First-principles data

| Crystal | Symmetry | Method | Result |
|---|---|---|---|
| monoclinic Nb$_4$V$_2$In$_3$C$_3$ | C2/c | DFT (r2SCAN) | average QTAIM atomic volume of Nb 14.2 Å^3; average QTAIM atomic volume of V 10.6 Å^3; average QTAIM atomic volume of In 22.7 Å^3; average QTAIM atomic volume of C 11.4 Å^3 |
| orthorhombic Ca$_4$NiZn$_3$ | Pmm2 | DFT (r2SCAN) | average QTAIM atomic volume of Ca 16.7 Å^3; average QTAIM atomic volume of Ni 32.0 Å^3; average QTAIM atomic volume of Zn 33.7 Å^3 |
| tetragonal ordered Mg$_{0.5}$Zn$_{0.5}$In$_7$ | P4/mmm | DFT (r2SCAN) | average QTAIM atomic volume of Mg 8.6 Å^3; average QTAIM atomic volume of Zn 20.3 Å^3; average QTAIM atomic volume of In 26.6 Å^3 |
| monoclinic Th$_4$Sb$_2$AsP | P2/m | r2SCAN+rVV10 | average QTAIM atomic volume of Th 24.4 Å^3; average QTAIM atomic volume of Sb 37.6 Å^3; average QTAIM atomic volume of As 30.0 Å^3; average QTAIM atomic volume of P 28.2 Å^3 |
| YHf4S8 | R-3m | DFT (r2SCAN) | average QTAIM atomic volume of Y 14.6 Å^3; average QTAIM atomic volume of Hf 12.6 Å^3; average QTAIM atomic volume of S 27.8 Å^3 |
| tetragonal Ti$_2$VRh | P4/mmm | DFT (r2SCAN) | average QTAIM atomic volume of Ti 11.0 Å^3; average QTAIM atomic volume of V 16.9 Å^3; average QTAIM atomic volume of Rh 21.1 Å^3 |
| monoclinic C$_4$H$_6$N$_3$NaO$_6$ | P2$_1$/c | r2SCAN+rVV10 | average QTAIM atomic volume of Na 8.6 Å^3; average QTAIM atomic volume of C 6.2 Å^3; average QTAIM atomic volume of O 18.2 Å^3; average QTAIM atomic volume of N 13.3 Å^3; average QTAIM atomic volume of H 1.9 Å^3 |
| tetragonal Mg$_2$ZnCrN$_4$ | I$\bar{4}$2m | DFT (r2SCAN) | average QTAIM atomic volume of Mg 5.2 Å^3; average QTAIM atomic volume of Zn 11.4 Å^3; average QTAIM atomic volume of Cr 7.6 Å^3; average QTAIM atomic volume of N 16.1 Å^3 |